{"formula": "K2NiF4-type Ba2O4Sn", "case": "bands: hse06, direction: fastest, kelvin: 228, field: 300, length: 50", "xc": "ensemble Monte Carlo (on r2SCAN's valleys corrected by HSE06)", "peak drift velocity vp of electrons at 228 K [10⁷ cm/s]": 1.79, "applied field at 228 K needed to bring electrons to 90% of their highest drift velocity [kV/cm]": 410, "(v_peak − vd(2E_peak))/v_peak for electrons at 228 K [%]": 19, "electron drift velocity at 300 kV/cm and 228 K [10⁷ cm/s]": 1.40, "ensemble-averaged electron energy at a field of 300 kV/cm and a lattice temperature of 228 K [eV]": 0.080, "transient electron drift velocity averaged over the initial 50 nm at 300 kV/cm and 228 K [10⁷ cm/s]": 1.37}